Computed values

transition-state theory on HSE06-D3(BJ)//r2SCAN+rVV10 gives the reaction O-H* + HfCp(NMe2)3 → O-Hf(C5H5)(NMe2)2* + HNMe2 (HfCp(NMe2)3 = (cyclopentadienyl)tris(dimethylamido)hafnium) at a full inhibitor layer of methanesulfonic acid (bound by MeSO3H + OH* → CH3SO3* + H2O; 3.4 per nm²) on amorphous SiO₂ with 4.1 OH/nm² (surface cell area 1.45 nm², p = 10 Pa) (remark: not checked against measurements; a spectator ligand has slipped on or left its metal; from a constrained structure, not a true saddle; one patch of a glass that a learned potential made; the slab has a lower form; with estimated vibrations) a log10 of the site-normalised net rate (s⁻¹) at 150 °C, parallel reactions not considered of -26.1, a log10 of the site-normalised net rate (s⁻¹) at 250 °C, parallel reactions not considered of -22.1 and a log10 of the site-normalised net rate (s⁻¹) at 350 °C, parallel reactions not considered of -19.4.